{"formula": "Ag₆NbSbSe₆Te₂", "sg": "R3m", "xc": "DFT (r2SCAN)", "enthalpy of formation [eV per atom]": -0.2}
{"formula": "ordered Cs₀.₅Rb₀.₅VN₂", "sg": "F4̄3m", "xc": "DFT (LDA)", "enthalpy of formation [eV per atom]": -1.0}
{"formula": "titanium silicide TiSi", "sg": "Cmcm", "xc": "DFT (r2SCAN)", "enthalpy of formation [eV per atom]": -0.8, "measured": "TiSi (Pnma): formation enthalpy -0.85 eV/atom (298 K)"}
{"formula": "ordered Sc₄Pt₂CuZn₀.₅Cd₀.₅", "sg": "P2/m", "xc": "DFT-PBEsol", "enthalpy of formation [eV per atom]": -0.8}
{"formula": "Ta4GaTe3SeS4", "sg": "R3m", "xc": "r2SCAN+SOC", "enthalpy of formation [eV per atom]": -0.9}
{"formula": "magnesium beryllium selenide MgBe₂Se₃", "sg": "Cc", "xc": "hybrid DFT (HSE06)", "enthalpy of formation [eV per atom]": -1.0}
{"formula": "Sn₃Ge₃Se₂S₂Te₂", "sg": "Cm", "xc": "DFT-PBEsol", "enthalpy of formation [eV per atom]": -0.3}
{"formula": "intermetallic Nb₇Ir₆", "sg": "R3̄m", "xc": "DFT (LDA)", "remark": "doubtful: it includes the strain energy of another functional's geometry", "enthalpy of formation [eV per atom]": -0.5}
{"formula": "strontium manganese carbide SrMn₂C₂", "sg": "I4/mmm", "xc": "DFT-PBEsol", "remark": "doubtful: it relaxed to a cell whose proportions differ from the given one's by over 8%", "enthalpy of formation [eV per atom]": -0.2}
{"formula": "VWAsP", "sg": "Pmn2₁", "xc": "r2SCAN+SOC", "remark": "doubtful: it includes the strain energy of another functional's geometry", "enthalpy of formation [eV per atom]": -0.5}
{"formula": "barium germanide Ba₃Ge₄", "sg": "Immm", "xc": "DFT-PBEsol", "enthalpy of formation [eV per atom]": -0.6}
{"formula": "hafnium selenide HfSe₄", "sg": "P4/mcc", "xc": "DFT (LDA)", "remark": "doubtful: it includes the strain energy of another functional's geometry", "enthalpy of formation [eV per atom]": -0.8}
{"formula": "Cd4SnS4Se", "sg": "R3m", "xc": "DFT-PBEsol", "enthalpy of formation [eV per atom]": -0.5}
{"formula": "calcium tin selenide CaSn₂Se₃", "sg": "C2/m", "xc": "DFT-PBEsol", "remark": "doubtful: it relaxed to a cell whose proportions differ from the given one's by over 8%", "enthalpy of formation [eV per atom]": -0.9}
{"formula": "BaCuSeF", "sg": "P4/nmm", "xc": "DFT (r2SCAN)", "enthalpy of formation [eV per atom]": -2.3}
{"formula": "intermetallic Sc₅Co₄Pd", "sg": "P4/mmm", "xc": "DFT (r2SCAN)", "enthalpy of formation [eV per atom]": -0.4}